DFT results

| Formula | Space group | System | Theory | Calculated E_g^dir [eV] |
|---|---|---|---|---|
| orthorhombic CoSbO4 | Imma, No. 74 | (110) surface plane, 8.4 Å film | vdW-DF | 0.630 |
| monoclinic KSbO2 | C2/c, No. 15 | (001) surface plane, 4.6 Å film | LAK | 2.655 |
| trigonal NiTeSe | P3m1, No. 156 | (11-20) surface plane, 3.7 Å film | DFT-r2SCAN | 0.724 |
| AlAs | - | (110)-oriented film, about 14 Å thick | revTPSS | 1.406 |